DFT results

Compound & Case & Method & Remark & Zinc-67 isotropic hyperfine constant [MHz] & Smallest-magnitude principal value of the ⁶⁷Zn hyperfine tensor [MHz] & Principal value of A(⁶⁷Zn) with the second-largest magnitude [MHz] & Largest-magnitude principal value of the ⁶⁷Zn hyperfine tensor [MHz] \\
\hline
amorphous InGaZnO4 of low density (5.53 g/cm³) & Zn atom (neighbours O at 1.97, 2.00, 2.02, 2.08 and 2.27 Å; nearest metal Ga at 2.77 Å; 2.77 Å from the defect) at interstitial H (charge 0; as H on metal; nearest metals Zn at 1.8 Å, Zn at 1.8 Å, Zn at 2.8 Å, Ga at 3.1 Å and Ga at 3.1 Å) & LAK on r2SCAN geometries & a learned potential made the glass; the structure isn't a minimum in HSE06; the isotropic part lacks core polarization; this form is never the stable one in HSE06 & -9.6 & -8.6 & -9.6 & -10.4 \\